Calculated properties

[r²SCAN+rVV10] Cu2CdSiS4 (space group C2/m, no. 12): energy of formation = -0.54 eV per atom